Simulation summary

Al on Ta's site in amorphous Ta36Si14N50, mean over sites by DFT-r2SCAN (remark: a learned potential made the glass) → net Bader charge of Al 2.41 e, Bader atomic volume of Al 3.9 Å3, Al magnetic moment 0.0 μ_B, distance from Al to its nearest neighbor 1.93 angstrom
Ta(NH₃)F* dissociation into TaF* + NH₃* on the nitrogen-terminated (101̄1) surface of ε-TaN by optB88-vdW//rev-vdW-DF2 (remark: the same calculation in rev-vdW-DF2 missed its lab check; the barrier may be too low, as DFT didn't follow the whole path; the saddle is mainly another motion than the bond's breaking) → ETS − EIS, with the adsorbed reactant as initial state 0.35 eV